formula	symmetry	method	result
ThAs	Fm-3m	r²SCAN+rVV10	Drude plasma energy ħΩ_p 5.43 eV; square root of the mean-square Fermi velocity 6.64 ×10⁵ m/s; ρ_0λ product 12.0 ×10⁻¹⁶ Ω m²
orthorhombic La4CoInBi	Cmcm, orthorhombic	DFT-r2SCAN	Drude plasma energy ħΩ_p 2.42 eV; square root of the mean-square Fermi velocity 3.38 ×10⁵ m/s; ρ_0λ product 30.0 ×10⁻¹⁶ Ω m²; smallest principal plasma frequency 1.98 eV; Drude plasma energy (maximum over directions) 2.75 eV; ρλ along the most favorable axis 24.8 ×10⁻¹⁶ Ω m²